| crystal | symmetry | system | theory | remark | result |
|---|---|---|---|---|---|
| m-zirconium(IV) oxide | - | Cl–C defect pair (Cl_O–C_O), charge -2, spin 1/2, on the O site with 4 Zr at a mean 2.21 Å and the O site with 3 Zr at a mean 2.09 Å, about C1 symmetry, nucleus: O with 4 Zr at 2.15 to 2.28 Å, 3.75 Å from the atom with the most spin | PBEsol on HSE06 geometries | the sign means little, as η is near 1 | ¹⁷O CQ -0.38 MHz |
| hafnium(IV) oxide (HfO2) | Pca21, no. 29 | La–F defect pair (La_Hf–F_O), charge +1, spin 1/2, on the O site with 3 Hf at a mean 2.10 Å, about C1 symmetry, nucleus: O with 3 Hf at 2.03 to 2.14 Å, 4.54 Å from the atom with the most spin | r2SCAN on HSE06 geometries | a lower, rearranged state exists; the electron may be partly the host's own | ¹⁷O CQ 1.29 MHz; Voronoi spin population of the atom 0.028 electrons |
| rock-salt magnesium monoxide | - | vacancy–N defect pair (V_Mg–N_O), charge -1, spin 1, about C2v symmetry, nucleus: O with 6 Mg at 2.08 to 2.14 Å, 2.93 Å from the atom with the most spin, mean of 2 alike | r2SCAN on HSE06 geometries | - | ¹⁷O CQ -0.99 MHz; Voronoi spin population of the atom 0.051 electrons |
| α-aluminum(III) oxide | R-3c, no. 167 | Ru at an interstitial site (Ru_i), charge +1, spin 1/2, about Ci symmetry, nucleus: O with 4 Al at 1.89 to 2.13 Å and 1 Ru at 2.08 Å, 2.08 Å from the atom with the most spin, mean of 4 alike | DFT-HSE06 | the sign means little, as η is near 1 | ¹⁷O CQ 2.17 MHz; asymmetry parameter η 0.90 |
| rutile titanium(IV) oxide | - | substitutional Cr impurity at the Ti site (Cr_Ti), charge +1, spin 1/2, about C1 symmetry, nucleus: O with 1 Cr at 1.84 Å and 2 Ti at 2.01 to 2.06 Å, 1.84 Å from the atom with the most spin | r2SCAN on HSE06 geometries | - | ¹⁷O CQ -2.91 MHz; Voronoi spin population of the atom -0.002 electrons |
| hafnium zirconate (HfZrO4) | Pc, no. 7 | Y–Sr defect pair (Y_Hf–Sr_Hf), polar orthorhombic phase, Hf and Zr in alternate (001) planes, charge 0, spin 1/2, about C1 symmetry, nucleus: O with 2 Zr at 2.07 to 2.08 Å, 1 Y at 2.25 Å and 1 Sr at 2.86 Å, 2.63 Å from the atom with the most spin | r2SCAN on HSE06 geometries | a lower, rearranged state exists | ¹⁷O CQ 1.11 MHz; Voronoi spin population of the atom 0.065 electrons |
| hafnon (hafnium(IV) silicate) | - | P–P defect pair (P_Si–P_Si), charge +1, spin 1/2, about C1 symmetry, nucleus: O with 1 P at 1.60 Å and 2 Hf at 2.23 to 2.29 Å, 1.6 Å from the atom with the most spin | r2SCAN on HSE06 geometries | this charge is never the stable one | ¹⁷O CQ -5.76 MHz; Voronoi spin population of the atom 0.026 electrons |
| rutile GeO2 | P42/mnm | Tc on Ge's site, charge 0, spin 3/2, about D2h symmetry, nucleus: O with 3 Ge at 1.87 to 1.92 Å, 3.46 Å from the atom with the most spin, mean of 4 alike | r2SCAN on HSE06 geometries | - | ¹⁷O CQ 7.89 MHz; Voronoi spin population of the atom 0.005 electrons |
| tetragonal rutile tin(IV) oxide | - | N–Ga defect pair (N_O–Ga_Sn), charge -1, spin 1/2, about C2v symmetry, nucleus: O with 2 Sn at 2.03 to 2.04 Å and 1 Ga at 2.04 Å, 2.85 Å from the atom with the most spin, mean of 4 alike | r2SCAN on HSE06 geometries | - | ¹⁷O CQ 6.13 MHz; Voronoi spin population of the atom 0.010 electrons |
| alpha-quartz silicon(IV) oxide | - | Sn–Hf defect pair (Sn_Si–Hf_Si), charge +1, spin 1/2, about C1 symmetry, nucleus: O with 1 Si at 1.61 Å and 1 Hf at 1.89 Å, 2.54 Å from the atom with the most spin | r2SCAN on HSE06 geometries | - | ¹⁷O CQ -2.47 MHz; Voronoi spin population of the atom 0.052 electrons |
| cubic yttrium sesquioxide | - | Hf–Ca defect pair (Hf_Y–Ca_Y), charge +1, spin 1/2, on the Y site with 6 O at a mean 2.28 Å and the Y site with 6 O at a mean 2.28 Å, about C1 symmetry, nucleus: O with 4 Y at 2.25 to 2.33 Å, 2.85 Å from the atom with the most spin | DFT-HSE06 | the sign means little, as η is near 1 | ¹⁷O CQ 0.87 MHz; asymmetry parameter η 0.90 |